Simulation summary

double perovskite Cs₂AgGaBr₆; PET-OMat-S (machine-learned potential); volume 33 Å³/atom
Al1 Ga1 Na2 O4 (No. 7); SevenNet-0 (machine-learned potential); lowest optical phonon at the zone centre (negative if imaginary) 111.0 cm⁻¹
Bi1 Mn1 Pb1 Sr1 (No. 139); SCAN (remark: not the ground state); calculated band gap 0.0 eV
NiAl7 (P-6m2), +0.75% biaxial strain in the (0001) plane; PET-OMat-S (machine-learned potential); energy relative to the unstrained cell 0.770 meV/atom; mean in-plane stress, positive in tension 1.032 GPa